Calculated properties

Cu3Se2S [Cmcm]; r²SCAN; crystal density 5.69 g/cm³; decomposition energy (negative if stable) -6 meV per atom; cohesive energy of the solid 3.52 eV atom⁻¹; DOS at EF 0.32 per eV per atom
Zn8SeS7 [Pm]; r2SCAN+rVV10; crystal density 4.35 g/cm³; decomposition energy (negative if stable) 7 meV per atom; cohesive energy of the solid 3.30 eV atom⁻¹
KAcSiO4 [Pnma]; r²SCAN; crystal density 5.78 g/cm³; decomposition energy (negative if stable) -62 meV per atom; cohesive energy of the solid 6.12 eV atom⁻¹
ordered inverse spinel magnesium orthostannate [P4_122]; r²SCAN; crystal density 4.76 g/cm³; decomposition energy (negative if stable) -11 meV per atom; cohesive energy of the solid 5.09 eV atom⁻¹ [measured: Mg2SnO4 (spinel, Fd-3m): density 4.864 g/cm³ (X-ray density)]
WMoTe4 [P-6m2]; r2SCAN+rVV10; crystal density 8.52 g/cm³; decomposition energy (negative if stable) 15 meV per atom; cohesive energy of the solid 4.26 eV atom⁻¹
ScTiC2 [R-3m]; r²SCAN; crystal density 4.28 g/cm³; decomposition energy (negative if stable) 157 meV per atom; cohesive energy of the solid 6.62 eV atom⁻¹; DOS at EF 0.44 per eV per atom
Sc2ZrTe4 [Cmmm]; r2SCAN+rVV10; crystal density 5.92 g/cm³; decomposition energy (negative if stable) 56 meV per atom; cohesive energy of the solid 4.77 eV atom⁻¹; DOS at EF 0.61 per eV per atom
AgVF6 [R-3]; r²SCAN; crystal density 4.61 g/cm³; decomposition energy (negative if stable) 22 meV per atom; cohesive energy of the solid 4.12 eV atom⁻¹
W2Si [P4_2/mnm]; r²SCAN; crystal density 15.13 g/cm³; decomposition energy (negative if stable) 174 meV per atom; cohesive energy of the solid 6.85 eV atom⁻¹; DOS at EF 0.40 per eV per atom
Sr16CuZr7O32 [P2/m]; r2SCAN0; crystal density 5.20 g/cm³; decomposition energy (negative if stable) 50 meV per atom
AcVO4 [I4_1/amd]; r²SCAN; crystal density 5.79 g/cm³; decomposition energy (negative if stable) 25 meV per atom; cohesive energy of the solid 6.54 eV atom⁻¹
LiSr8Cu3(AsO4)7(SO4) [P1]; r2SCAN+U; crystal density 4.11 g/cm³; decomposition energy (negative if stable) 21 meV per atom